Task: estimate the ωB97X-D3(BJ) result for the transition state of the gas-phase ligand exchange Ir(acac)(cod) + BCl3 → Ir(cod)Cl + BCl2OC(CH3)(CHC(CH3)(O)) (singlet path, step 2 of 2; acac: acetylacetonate, cod: 1,5-cyclooctadiene).
Answer: Ir-O distance (bond that the reaction breaks) 2.10 Å, Ir-O Mayer bond order (bond that the reaction breaks) 0.30, B-Cl distance (bond that the reaction breaks) 2.48 Å, B-Cl Mayer bond order (bond that the reaction breaks) 0.35, Ir-Cl distance (bond that the reaction forms) 2.38 Å and Ir-Cl Mayer bond order (bond that the reaction forms) 0.56

Task: estimate the PBEsol (partly with r²SCAN force constants) + T-matrix and Boltzmann transport result for the Ti interstitial (Ti_i) in zinc-blende GaAs (charge state +1, 3 unpaired electrons, free-carrier scattering neglected, defect concentration 1 × 10²⁰ cm⁻³) (remark: the same calculation in r2SCAN missed its lab check on dopants that give free carriers; the defect's scattering is probably a little low; leaves out scattering by the defect's spin or reorientation).
Answer: lattice thermal conductivity at 200 K 35.0 W/(m K), lattice thermal conductivity at 400 K 18.7 W/(m K) and lattice thermal conductivity at 600 K 12.7 W/(m K)

Task: estimate the HISS + transition-state theory with r²SCAN prefactors result for V_O in a-InGaZnO4 (cooling rate 270 K/ps) (site-averaged value) (remark: a learned potential made the glass; not checked against measurements; leaves out hops that are too fast for the theory, which lowers the mean).
Answer: log10 of the lowest-barrier hop's rate per second (charge +2, the vacancy moves, at 100 °C) 3.4

Task: estimate the PBEsol on HSE06 geometries result for an O vacancy (charge 0; 2.8 Å into the amorphous Si2N2O from the interface; nearest its centre are Si at 1.3 Å, Si at 1.4 Å and O at 2.3 Å) in a stack of Si2N2O layer on the (001) surface of silicon (remark: atoms' shifts narrowly missed their lab check; one small model of the interface).
Answer: initial-state N 1s binding-energy shift caused by the defect (one atom 2.7 Å from the defect's centre) -0.02 eV, initial-state N 1s binding-energy shift caused by the defect (one atom 2.8 Å from the defect's centre) 0.11 eV, initial-state Si 2p binding-energy shift caused by the defect (one atom 3.0 Å from the defect's centre) -0.04 eV, initial-state N 1s binding-energy shift caused by the defect (one atom 3.2 Å from the defect's centre) 0.00 eV, initial-state Si 2p binding-energy shift caused by the defect (one atom 3.4 Å from the defect's centre) -0.17 eV and initial-state N 1s binding-energy shift caused by the defect (one atom 3.4 Å from the defect's centre, the lower in value of 2 sorts there) -0.12 eV

Task: estimate the ωB97M-V/SMD//B3LYP-D4 result for TS3, Zr-O scission of Zr(OH)3-OZr(OH)3 (ZrO2 cluster) by HF + H3O⁺, aqueous (3 further explicit waters, etchant at 1 mol/L, its parts already together, a path on which the metal first binds the new group; at this point: Zr-O breaks).
Answer: Zr-O Wiberg bond order (bond to the leaving group) 0.05, intrinsic atomic orbital charge on the central Zr 1.85 e and intrinsic atomic orbital charge on the leaving O -0.81 e

Q: What does r²SCAN+rVV10 give for monoclinic (P21/c) ZrO2 with Sc on 6.25% of cation sites and Cl on 3.12% of anion sites (fully relaxed Zr30Sc2O62Cl2 supercell, one special quasi-random structure)?
A: The mean static permittivity (at fixed strain) is 20.3, the lowest principal static permittivity (at fixed strain) is 16.9, the middle principal static permittivity (at fixed strain) is 21.4 and the highest principal static permittivity (at fixed strain) is 22.7.

Task: estimate the r²SCAN+rVV10 on r²SCAN geometries result for an extra Ir atom in amorphous silicon oxycarbide with 9% C and no H (mean over cells' lowest sites) (remark: not checked against measurements; the glass is a bond-switching model).
Answer: transition level above valence band (+3/+2) 0.08 eV, transition level above valence band (+2/+1) 0.54 eV, transition level above valence band (+1/0) 2.56 eV and transition level above valence band (0/-1) 2.82 eV

Q: What does rev-vdW-DF2 give for the band of the umbrella of CH3 bonded to C (3 modes per cell) at the reacting site after the step Si-H* + Hf(NEtMe)4 → Si-Hf(NEtMe)3* + HNEtMe on Si0.5Ge0.5(100)-(2×1) at 1 ML H coverage (one H on each dimer atom) (A_cell = 1.2 nm²) (remark: one random arrangement of the alloy; the product may have lower forms)?
A: The harmonic wavenumber (intensity-weighted mean) is 1347 cm-1.

Q: What does HSE06 ΔSCF on r²SCAN+rVV10 geometries give for a C atom (in CH3; bonded to 3 H, and to Zn of the surface) of the adsorbed product of the step InMe3 → InMe2* + Me* on unfunctionalized (10-10) face of ZnO in the wurtzite structure (surface concentration Γ = 0.75 nm⁻²) (remark: not checked against measurements; the product may have lower forms)?
A: The core-level C 1s binding-energy shift (relative to C bonded to 3 H and In in gaseous InMe3) is -1.58 eV.

Task: estimate the binary-encounter-Bethe (BEB) theory on G0W0 levels//ωB97X-D3(BJ) result for gaseous TiCl3(OEt) (name: trichloro(ethoxo)titanium) (remark: not checked against measurements).
Answer: total electron-impact ionization cross section at 100 eV 20.2 Å², total electron-impact ionization cross section at 200 eV 16.1 Å², total electron-impact ionization cross section at 500 eV 9.43 Å² and total electron-impact ionization cross section at 1000 eV 5.71 Å²

Task: estimate the r2SCAN result for C on B's site next to interstitial H in BN in F-43m (charge 0, C3v symmetry, local vibrational mode: the highest of 2, mainly a stretch of C-H) (remark: rough, as the stretch pulls hard on its neighbours).
Answer: isotope shift of the harmonic wavenumber (D in place of the defect's H) -751.9 cm-1, harmonic H/D wavenumber ratio (D in place of the defect's H) 1.366 and isotope shift of the harmonic wavenumber (¹³C in place of ¹²C at the defect's C) -5.2 cm-1

Q: What does HSE06 give for the As–Sb complex (As_Ge–Sb_Ge) in Ge-I (lowest-energy configuration for each charge state) (remark: the pair may not be bound)?
A: The transition level above valence band (+2/0) is 0.44 eV, the pressure coefficient of the transition level's height above the valence band (+2/0) is -9 meV/GPa and the pressure coefficient of the transition level's depth below the conduction band (+2/0) is 59 meV/GPa.

Q: What does r²SCAN+rVV10//rev-vdW-DF2 give for the reaction Ir(MeCp)(chd)* → Ir(MeCp)* + chd* on Ir(211) precovered with 7.7 O per nm² (1.82 nm² cell, chd: 1,3-cyclohexadiene) (remark: the same calculation in rev-vdW-DF2 missed its lab check on clean surfaces' barriers; the barrier may be far too high, as the path may not begin at the reactant's lowest pose; any barrier to entering the layer is left out; DFT didn't follow the whole path)?
A: The energy of the transition state relative to the gas-phase reactant is -1.77 eV.

Task: estimate the LAK on r²SCAN geometries result for an O atom (neighbours Ga at 1.85 Å (which has 4 O), Ga at 1.87 Å (4 O), Zn at 1.89 Å (4 O); 3.71 Å from the defect) at an O vacancy (charge 0; the missing O was bonded to 2 Ga and 1 Zn; nearest metals Zn at 1.5 Å, Ga at 1.8 Å, Ga at 2.1 Å, Zn at 3.1 Å and Zn at 3.3 Å) in amorphous In-Ga-Zn oxide (In:Ga:Zn = 1:1:2) (remark: such values missed their lab check; a learned potential made the glass; includes a lasting rearrangement of the glass).
Answer: quadrupole coupling C_Q of ¹⁷O 3.97 MHz and field-gradient asymmetry η 0.48

Q: What does TASK on r²SCAN geometries give for MgZnO2 in space group Pmc2₁ doped to 1.3×10²¹ cm⁻³ with Si on the Mg sublattice (6.25% of sites) (chemically ordered alloy, periodic neutral impurities, r2SCAN lattice of the undoped host, spin-orbit coupling neglected) (remark: not checked against measurements)?
A: The Fermi level above the conduction band edge is 1.438 eV.

Q: What does r2SCAN give for a Ga atom (bonded to 5 O; 3.78 Å from the defect) at an O vacancy holding one H (charge +1; as H on metal; the missing O was bonded to 2 Ga and 1 Zn; nearest metals Ga at 1.8 Å, Ga at 2.7 Å, Zn at 3.0 Å, Zn at 3.5 Å and Ga at 3.6 Å) in a-Ga-Zn-O (cation ratio Ga:Zn = 1:1) (remark: not checked against measurements; a learned potential made the glass; without the cell's charged background, about 0.2 eV higher per unit of positive charge; with the core hole its sign may differ)?
A: The initial-state Ga 1s binding-energy shift (relative to its element's mean in the defect-free film) is 0.38 eV and the initial-state Ga 1s binding-energy shift (relative to the same atom without the defect) is 0.37 eV.